First-principles data

α-WO3 (space group P4/ncc), substitutional Pt on the W site, 1 out of 8 by CAM-B3LYP -> total magnetic moment per cell 2 μB, maximum spin magnetic moment on a single atom 0.970 μB
TaMoC2 (tantalum molybdenum carbide) (space group P-6), neutral vacant Mo site (3-fold site), 36-atom cell, chemical potentials of the pure elements by SCAN (remark: doubtful: it includes the strain energy of another functional's geometry) -> energy of formation 3.74 eV
ZnCuSn2O6 (zinc copper tin oxide) (space group R3) by SevenNet-l3i5 (machine-learned potential) -> E_f -1.28 eV/atom
YCo9Si2 (yttrium cobalt silicide) (space group I41/amd), substitutional Mn on the Co site (12-fold site), 1 out of 18 by DFT (PBEsol) -> substitution energy -0.17 eV
Ga4TeS3 (space group Cm), Se substituting for S (site 1 of 3), 1 in 12 by DFT-LDA -> computed largest energy gap near the Fermi level 0.822 eV, computed highest occupied to lowest unoccupied eigenvalue gap 0.822 eV
Ru4Al3Ge3 (ruthenium aluminum germanide) (space group Cmmm) by DFT-LDA (remark: doubtful: it includes the strain energy of another functional's geometry) -> energy of mixing ΔE_mix (reference states: Ru2Al3 and Ru2Ge3, both in space group I4/mmm) -46.11 meV per atom
AcAuAsH (space group P3m1), Ni substituting for Au, 1 in 8 by MS0 (remark: doubtful: it includes the strain energy of another functional's geometry) -> substitution energy -0.31 eV
intermetallic Pd2AgZn (space group Fm-3m), substitutional Pt on the Pd site, 1 out of 16 by HSE06 hybrid DFT -> substitution energy 0.24 eV
ScMn2C2 (scandium manganese carbide) (space group Fddd) by r²SCAN+rVV10 -> E_f -0.32 eV/atom
Ir15SbSi20 (space group Cm) by r2SCAN meta-GGA -> density of states within about 0.4 eV of the Fermi energy 0.184 states/eV per atom
intermetallic Mg4Y5Ag (space group P4/mmm), neutral vacant Mg site (8-fold site), 40-site supercell by HSE06 hybrid DFT -> density of states within about 0.4 eV of the Fermi energy 0.805 states/eV per atom
Fe7Ga3 (space group C2/m), (100) surface, 12.7 Å film by DFT (PBEsol) -> magnetization M 1.56 μB/atom
Zr6CuTe2 (zirconium copper telluride) (space group P-62m), (10-10) facet, 6.6 Å thick by HSE06 hybrid DFT -> density of states within about 0.2 eV of the Fermi energy 0.822 states/eV per atom
intermetallic VPd2Zn (space group P4/mmm) by DFT (PBEsol) -> lowest optical-branch frequency at the BZ center (negative for an imaginary mode) 109.9 1/cm
AcHgO6I (space group P312), neutral Hg self-interstitial, 27-site supercell by HSE06 hybrid DFT -> computed largest energy gap near the Fermi level 1.752 eV, computed highest occupied to lowest unoccupied eigenvalue gap 1.752 eV
intermetallic MgLa4Zn (space group P4/mmm), substitutional Ca on the Mg site, 1 out of 4 by r2SCAN meta-GGA -> a 3.905 Å, unit cell dimension c 12.67 Å, average bond length at the dopant site (8 nearest neighbors) 3.558 Å, change in average atomic volume 1.878 %